Calculated properties

When LaTaO4 (100) grown on Li2Te (110) is calculated with r2SCAN+rVV10 with HSE06 band edges, the valence band lineup (LaTaO4 measured from Li2Te) is -2.27 eV and the conduction band lineup (LaTaO4 measured from Li2Te) is -0.191 eV.
We ran r2SCAN+rVV10 with HSE06 band edges on RbAlF4 (111) grown on cubic C (100), coincidence cell 2 and found that its valence band lineup (RbAlF4 measured from C) is -4.50 eV and its conduction band lineup (RbAlF4 measured from C) is -0.140 eV.
We ran r2SCAN+rVV10 with HSE06 band edges on Fddd RuAl2(001) on C2/c Y2SiO5(11-1) and found that its valence band lineup (RuAl2 measured from Y2SiO5) is 4.29 eV and its conduction band lineup (RuAl2 measured from Y2SiO5) is -1.67 eV.
We ran r2SCAN+rVV10 with HSE06 band edges on SrY2O4 (001) grown on SiO2 (100) [P4_12_12] and found that its valence band lineup (SrY2O4 measured from SiO2) is 1.12 eV and its conduction band lineup (SrY2O4 measured from SiO2) is -1.13 eV.